Crystal; Case; Method; Remark; Result
GaSb; Ga(Sb), charge -2, atom: Sb with 4 Ga at 2.64 to 2.69 Å, 4.3 Å from the defect; PBEsol ΔSCF on r2SCAN geometries; "such values missed their lab check, which had only other elements; one k-point can split like atoms by about 0.3 eV"; Sb 3d core-level binding energy shift from the defect-free crystal -0.42 eV
rutile GeO₂; Sb(Ge)-F(O) associate, charge 0, atom: Sb with 5 O at 2.02 to 2.16 Å and 1 F at 2.35 Å, part of the defect; HSE06 ΔSCF on r2SCAN geometries; such values missed their lab check, which had only other elements; Sb 3d BE shift referenced to the antimony-on-germanium defect with charge +1 -2.47 eV